Computed values

Ga₄AlP₅ in Cm by GGA-PBE → unit cell dimension a 12.91 Å, b-axis length 3.894 Å, c-axis length 9.534 Å, crystal density 3.669 g cm⁻³, avg. NN distance r_NN 2.382 Å, conventional-cell β 119.5 degrees
Li₃CuB₄C₄ in P2/m, +3% uniaxial strain along [001] by GGA-PBE → unit cell dimension a 4.773 Å, b-axis length 2.764 Å, c-axis length 7.688 Å, crystal density 2.967 g cm⁻³, avg. NN distance r_NN 1.798 Å, d_min(B–first shell) 1.589 Å
In₃GaN₄ in Pm by GGA-PBE → unit cell dimension a 5.647 Å, b-axis length 3.477 Å, c-axis length 6.054 Å, crystal density 6.569 g cm⁻³, avg. NN distance r_NN 2.073 Å, conventional-cell β 90.07 degrees
Ag₂CuIn in P3m1, -0.75% biaxial strain in the (0001) plane by GGA-PBEsol → unit cell dimension a 2.953 Å, c-axis length 17.82 Å, crystal density 9.726 g cm⁻³, avg. NN distance r_NN 2.735 Å, d_min(Cu–first shell) 2.475 Å, first-shell Cu bond distance (max.) 2.953 Å